First-principles data

Task: estimate the transition-state theory on HSE06-D3(BJ)//r²SCAN+rVV10 result for the reaction O-[C3H9Si]* + MoO2Cl2 → O-MoO2Cl* + [C3H9Si]Cl at a full inhibitor layer of hexamethyldisilazane (bound by SiMe3(NHSiMe3) + H* → SiC3H9* + SiC3H11N; 2.8 per nm²), less one molecule per cell, on a-SiO2 with an OH site density of 4.1 sites/nm² (1.45 nm² cell, gas at 10 Pa) (remark: not checked against measurements; one patch of a glass that a learned potential made; the slab has a lower form; with estimated vibrations).
Answer: log10 of the first-order rate constant for reaction of the adsorbed species, in s⁻¹, at 400 °C 0.7

Q: What does transition-state theory on ωB97M-V//r²SCAN+rVV10 give for the reaction O-H* + HfCp2Cl2 → O-Hf(C5H5)2Cl* + HCl (HfCp2Cl2 = dichlorobis(cyclopentadienyl)hafnium) at a full inhibitor layer of aniline (bound by aniline + OH* → C6H6N* + H2O; 4.2 per nm²), less one molecule per cell, on a-HfO2 with an OH site density of 6.7 sites/nm² (1.19 nm² cell, gas at 10 Pa) (remark: not checked against measurements; from a constrained structure, not a true saddle; one patch of a glass that a learned potential made; with estimated vibrations)?
A: The log10 of the first-order rate constant for reaction of the adsorbed species, in s⁻¹, at 250 °C is -3.0.

Task: estimate the transition-state theory on ωB97M-V//r²SCAN+rVV10 result for the reaction aniline → NHPh* + H* (by N-H scission, opening one of the surface's Si-N bonds) on β-phase Si3N4 (0001) facet with areal densities [Si-H] = 6.0 nm⁻² and [NH] = 6.0 nm⁻² (1.50 nm² cell, gas at 10 Pa) (remark: r2SCAN+rVV10 missed its lab check on sticking probabilities; with estimated vibrations).
Answer: log10 of the first-order rate constant for reaction of the adsorbed species, in s⁻¹, at 250 °C -8.1

Q: What does transition-state theory on optB88-vdW//r²SCAN+rVV10 give for the reaction Hf(OtBu)4 → Hf(OtBu)3* + OtBu* (Hf(OtBu)4 = tetrakis(tert-butoxo)hafnium) on amorphous Al2O3 with 7.2 OH per nm² (2.22 nm² cell, gas at 10 Pa) (remark: r2SCAN+rVV10 missed its lab check on sticking probabilities; includes a surface proton's move; one patch of a glass that a learned potential made; the saddle may be that of another motion; the slab has a lower form; with estimated vibrations)?
A: The log10 of the first-order rate constant for reaction of the adsorbed species, in s⁻¹, at 250 °C is 5.4.

Q: What does transition-state theory on rev-vdW-DF2//r²SCAN+rVV10 give for the reaction HfCp(NMe2)3 → Hf(C5H5)(NMe2)2* + NMe2* (HfCp(NMe2)3 = (cyclopentadienyl)tris(dimethylamido)hafnium) at a full inhibitor layer of benzaldehyde (bound by benzaldehyde → C7H5O* + ½ H2; 2.0 per nm²) on bare W(110) (1.48 nm² cell, gas at 10 Pa) (remark: not checked against measurements; from a constrained structure, not a true saddle; the inhibitors move aside, over an unknown barrier; with estimated vibrations)?
A: The log10 of the first-order rate constant for reaction of the adsorbed species, in s⁻¹, at 250 °C is -22.1.